DFT results

formula & case & theory & remark & result \\
\hline
bilayer of GaSe-type GaInS2 (S-Ga-In-S from the bottom) on PtSe2 in AbC BccB stacking & stacking written from the bottom layer up, anion sites capitalized, lattice mismatch fully accommodated by strain & HSE06 on r2SCAN+rVV10 geometries & not checked against measurements & zone-center VBM energy with the top-side vacuum level set to zero -6.525 eV; layer 1 character of the valence-band maximum (bottom layer = 1) 100 %; layer 2 character of the valence-band maximum (bottom layer = 1) 0.00 %; E$_{CBM}$ − E$_{vac}$(top) at 0.44 of the way from Γ to M -4.561 eV; contribution of layer 1 from the bottom to the conduction band minimum 97 %; contribution of layer 2 from the bottom to the conduction band minimum 3 % \\
a bilayer of H-WSTe (Te-W-S from the bottom) on H-WSTe (S-W-Te from the bottom) in AbA BcB stacking & sites lettered from the bottom, anions in capitals & rev-vdW-DF2 & not checked against measurements & valence band maximum with respect to the top-surface vacuum level -5.937 eV; E$_{CBM}$ − E$_{vac}$ (top side) -4.853 eV \\
single-layer Al$_2$Te$_3$ with an α-In$_2$Se$_3$-type structure & geometry optimized from a polar guess, CN 4 metal at the bottom and CN 6 metal at the top & DFT (PBEsol) & not checked against measurements & valence band maximum with respect to the top-surface vacuum level -5.538 eV; E$_{CBM}$ − E$_{vac}$ (top side) -4.697 eV \\
AbA BcB-stacked Janus bilayer WSSe (S-W-Se/Se-W-S) & out-of-plane pressure of 8 GPa, stacking labeled bottom to top, anions in uppercase & r2SCAN+rVV10 & not checked against measurements & zone-center VBM energy with the top-side vacuum level set to zero -5.578 eV; layer 1 character of the valence-band maximum (bottom layer = 1) 43 %; layer 2 character of the valence-band maximum (bottom layer = 1) 57 %; conduction band minimum at K relative to the top vacuum level -4.375 eV; contribution of layer 1 from the bottom to the conduction band minimum 100 %; contribution of layer 2 from the bottom to the conduction band minimum 0.00 % \\
parallel bilayer of GaSe-type AlS in AbbA BccB stacking & site order: bottom to top, uppercase = anion & DFT-LDA & not checked against measurements & valence band maximum with respect to the top-surface vacuum level -6.180 eV; E$_{CBM}$ − E$_{vac}$ (top side) -4.468 eV \\
bilayer of GaSe-type Ga2SSe (S-Ga-Ga-Se from the bottom) on PtSe2 in AbC AbbA stacking & stacking written from the bottom layer up, anion sites capitalized, lattice mismatch fully accommodated by strain & HSE06 on r2SCAN+rVV10 geometries & not checked against measurements & valence band edge relative to the vacuum level above the top surface (at 0.20 of the distance from Γ to M) -5.735 eV; layer 1 character of the valence-band maximum (bottom layer = 1) 73 %; layer 2 character of the valence-band maximum (bottom layer = 1) 27 %; E$_{CBM}$ − E$_{vac}$(top) at 0.48 of the way from Γ to M -3.796 eV; contribution of layer 1 from the bottom to the conduction band minimum 96 %; contribution of layer 2 from the bottom to the conduction band minimum 4 % \\
bilayer of GaSe-type In2SeTe (Se-In-In-Te from the bottom) in AbbA BccB stacking & site order: bottom to top, uppercase = anion & DFT-LDA & not checked against measurements & valence band maximum with respect to the top-surface vacuum level -5.247 eV; E$_{CBM}$ − E$_{vac}$ (top side) -4.469 eV \\
parallel-stacked bilayer ZnCl$_2$ of CdI$_2$ type with AbC–BcA layer sequence & site order: bottom to top, uppercase = anion & rev-vdW-DF2 & not checked against measurements & valence band maximum with respect to the top-surface vacuum level -7.946 eV; E$_{CBM}$ − E$_{vac}$ (top side) -3.680 eV \\
5-layer stack of H-MoTe2 in AbA BcB AbA BcB CaC stacking & site order: bottom to top, uppercase = anion & rev-vdW-DF2 & not checked against measurements & valence band maximum with respect to the top-surface vacuum level -5.060 eV; E$_{CBM}$ − E$_{vac}$ (top side) -4.248 eV \\
single layer SnSiSe$_2$ of SnS type (upper: Si and Se, lower: Sn and Se) & relaxed from a polar initial structure & HSE06 on r2SCAN+rVV10 geometries & not checked against measurements; another form is lower than the polar one & VBM vs. top-side vacuum level at fractional position 0.80 along Γ–X, counted from Γ -5.667 eV; conduction band minimum at Y relative to the top vacuum level -4.316 eV \\
parallel-stacked bilayer WSi$_2$N$_4$ (AbBcBbA BcCaCcB) & out-of-plane pressure of 1 GPa, stacking labeled bottom to top, anions in uppercase & HSE06 on r2SCAN+rVV10 geometries & not checked against measurements & zone-center VBM energy with the top-side vacuum level set to zero -5.365 eV; layer 1 character of the valence-band maximum (bottom layer = 1) 94 %; layer 2 character of the valence-band maximum (bottom layer = 1) 6 %; conduction band minimum at K relative to the top vacuum level -2.816 eV; contribution of layer 1 from the bottom to the conduction band minimum 0.00 %; contribution of layer 2 from the bottom to the conduction band minimum 100 % \\
single-layer SnS$_2$ stacked on polar single-layer CuBiP$_2$S$_6$ & cells: √3×√3 on 1×1, rotation: 30°, strained to fit: polar layer, its dipole: toward SnS$_2$, its contact side: with Cu & HSE06 on r2SCAN+rVV10 geometries & not checked against measurements & valence band maximum relative to the vacuum above (at 0.47 of the way from Γ to M in the supercell's folded zone) -6.483 eV; layer 1 character of the valence-band maximum (bottom layer = 1) 98 %; layer 2 character of the valence-band maximum (bottom layer = 1) 2 %; CBM relative to the vacuum level above, at M of the folded supercell Brillouin zone -4.930 eV; contribution of layer 1 from the bottom to the conduction band minimum 2 %; contribution of layer 2 from the bottom to the conduction band minimum 98 % \\
a bilayer of ZrSSe (Se-Zr-S from the bottom) on ZrS2 in AbC AcB stacking & sites lettered from the bottom, anions in capitals, strained to a common lattice & r2SCAN+rVV10 & not checked against measurements & zone-center VBM energy with the top-side vacuum level set to zero -6.144 eV; layer 1 character of the valence-band maximum (bottom layer = 1) 0.00 %; layer 2 character of the valence-band maximum (bottom layer = 1) 100 %; E$_C$(M) − E$_{vac}$,top -5.175 eV; contribution of layer 1 from the bottom to the conduction band minimum 0.00 %; contribution of layer 2 from the bottom to the conduction band minimum 100 % \\
bilayer of GaSe-type GaInS2 (S-Ga-In-S from the bottom) on GaSe-type GaInS2 (S-In-Ga-S from the bottom) in AbbA CbbC stacking & site order: bottom to top, uppercase = anion & rev-vdW-DF2 & not checked against measurements & valence band maximum with respect to the top-surface vacuum level -6.422 eV; E$_{CBM}$ − E$_{vac}$ (top side) -5.030 eV \\
parallel bilayer of GaSe-type AlS on GaS in AbbA BccB stacking & stacking written from the bottom layer up, anion sites capitalized, lattice mismatch fully accommodated by strain & DFT-LDA & not checked against measurements & valence band maximum with respect to the top-surface vacuum level -6.118 eV; E$_{CBM}$ − E$_{vac}$ (top side) -4.426 eV \\
single-layer CuInP$_2$Se$_6$ with the CuInP$_2$S$_6$ structure & biaxial strain ε = +1%, optimized from a polar starting geometry, P↑ & r2SCAN meta-GGA & not checked against measurements & valence band maximum with respect to the top-surface vacuum level -5.698 eV; E$_{CBM}$ − E$_{vac}$ (top side) -4.382 eV \\
CdCl$_2$ on SnSe$_2$ (antiparallel heterobilayer, AbC AcB stacking) & stacking written from the bottom layer up, anion sites capitalized, lattice mismatch fully accommodated by strain & r2SCAN+rVV10 & not checked against measurements & valence band edge relative to the vacuum level above the top surface (at 0.25 of the distance from Γ to M) -6.276 eV; layer 1 character of the valence-band maximum (bottom layer = 1) 100 %; layer 2 character of the valence-band maximum (bottom layer = 1) 0.00 %; E$_C$(M) − E$_{vac}$,top -5.161 eV; contribution of layer 1 from the bottom to the conduction band minimum 99 %; contribution of layer 2 from the bottom to the conduction band minimum 1 % \\
a bilayer of GaSe-type GaInS2 (S-Ga-In-S from the bottom) on SnS2 in AbC AccA stacking & sites lettered from the bottom, anions in capitals, strained to a common lattice & r2SCAN+rVV10 & not checked against measurements & valence band edge E$_v$ relative to the upper vacuum level (at fractional position 0.28 along the line from Γ to K) -6.806 eV; layer 1 character of the valence-band maximum (bottom layer = 1) 8 %; layer 2 character of the valence-band maximum (bottom layer = 1) 92 %; E$_C$(M) − E$_{vac}$,top -5.600 eV; contribution of layer 1 from the bottom to the conduction band minimum 97 %; contribution of layer 2 from the bottom to the conduction band minimum 3 % \\
bilayer of GaSe-type GaInS2 (S-In-Ga-S from the bottom) on ZrS2 in AbC AbbA stacking & stacking written from the bottom layer up, anion sites capitalized, lattice mismatch fully accommodated by strain & r2SCAN+rVV10 & not checked against measurements & valence band edge E$_v$ relative to the upper vacuum level (at fractional position 0.24 along the line from Γ to K) -6.259 eV; layer 1 character of the valence-band maximum (bottom layer = 1) 28 %; layer 2 character of the valence-band maximum (bottom layer = 1) 72 %; E$_C$(M) − E$_{vac}$,top -4.845 eV; contribution of layer 1 from the bottom to the conduction band minimum 99 %; contribution of layer 2 from the bottom to the conduction band minimum 1 % \\
2D TaOBrI of NbOI$_2$ type with alternating Br–I bridge order and metal pairing across Br & relaxed from a polar initial structure & r2SCAN+rVV10 & not checked against measurements; it has no polar well & valence band maximum relative to the vacuum above (at X) -5.560 eV; conduction band minimum at Y relative to the top vacuum level -4.420 eV \\
a bilayer of SnSSe (Se-Sn-S from the bottom) on ZrS2 in AbC AbC stacking & sites lettered from the bottom, anions in capitals, strained to a common lattice & r2SCAN+rVV10 & not checked against measurements & zone-center VBM energy with the top-side vacuum level set to zero -6.586 eV; layer 1 character of the valence-band maximum (bottom layer = 1) 1 %; layer 2 character of the valence-band maximum (bottom layer = 1) 99 %; E$_C$(M) − E$_{vac}$,top -5.576 eV; contribution of layer 1 from the bottom to the conduction band minimum 85 %; contribution of layer 2 from the bottom to the conduction band minimum 15 % \\
bilayer of α-In2Se3-type In2Te3 (fourfold side down) in AbBcA BcCaB stacking & site order: bottom to top, uppercase = anion & rev-vdW-DF2 & not checked against measurements; rough, as the gap is nearly or fully closed; a layer's own planes slip at some shifts, so it may keep its form only by symmetry & valence band maximum with respect to the top-surface vacuum level -5.636 eV; E$_{CBM}$ − E$_{vac}$ (top side) -5.619 eV \\
4-layer GaS in the AbbA-BaaB-AbbA-BaaB stacking order & site order: bottom to top, uppercase = anion & DFT-LDA & not checked against measurements & valence band maximum with respect to the top-surface vacuum level -5.833 eV; E$_{CBM}$ − E$_{vac}$ (top side) -4.218 eV \\
bilayer In$_2$S$_3$ in the α-In$_2$Se$_3$ structure with oppositely polarized layers (tetrahedral sides inward, AcBbA BcCaB stacking) & +4% equibiaxial strain, bottom-up stacking notation, uppercase anions & DFT-LDA & not checked against measurements & valence band maximum with respect to the top-surface vacuum level -7.187 eV; E$_{CBM}$ − E$_{vac}$ (top side) -6.508 eV \\